Simulation summary

Compound; Case; Theory; Remark; Smallest interatomic distance between non-bonded adsorbate C and surface H atoms [Å]; Largest C-H bond length change, adsorbed minus free molecule [Å]
adsorbed CH4 on hydroxylated alpha-Al2O3(0001), 15.3 bridging OH/nm²; adsorbed without dissociation, 0.73/nm²; r²SCAN+rVV10; -; 2.51; 0.003
CH4 adsorbed on OH-terminated amorphous SiO2 (4.1 OH nm⁻²); adsorbed without dissociation, 0.69/nm²; r²SCAN+rVV10; "one small patch, and a learned potential made the glass; the surface is metastable, as it has a lower form"; 2.29; 0.002